At the r²SCAN ΔSCF on HSE06 geometries level, the mean line of the regular Hf atoms inside the amorphous HfO2 in a stack of HfO₂/nitrided SiO₂ bilayer on a (001)-oriented silicon substrate (remark: one small model of the interface) shows a difference of the Hf 4f binding energy from that of gaseous HfF4 (the solid's counted from the valence band maximum of Si, and the gas's from the vacuum level) of -8.25 eV.
At the LAK ΔSCF on r²SCAN geometries level, a Hf atom (bonded to 1 H at 2.01 Å and 5 O at 2.04 to 2.37 Å; bonded to the added H; 2.9 Å into the monoclinic HfO2(001) from the electrode's outer plane) at H on O's site (1.6 Å into the monoclinic HfO2(001) from the electrode's outer plane) in a stack of Ti₃AlC(001)/m-HfO₂(001)/Ti₃AlC(001) MIM structure (remark: atoms' shifts narrowly missed their lab check; one small model of the interface; the stack's own moments are left out; a final state screened by an electron from the metal, up to 1 eV under the poorly screened one; the oxide's binding energies are probably too high) shows a Hf 4f binding energy relative to gas-phase HfF₄ (solid referenced to the Fermi level, gas to the vacuum level) of -8.86 eV.